{"formula": "Mo(CH2CHCH2)(CO)2* fragmentation step giving Mo(CH2CHCH2)(CO)* + CO* on an Mo(110) slab", "xc": "rev-vdW-DF2", "molybdenum-carbon distance in the activated complex (bond being broken) [Å]": 3.24, "magnitude of the TS imaginary frequency with the slab atoms held fixed [cm^-1]": 53, "net QTAIM charge on the adsorbate in the transition state [e]": -1.96, "ZPE correction to E_a,fwd [eV]": 0.00}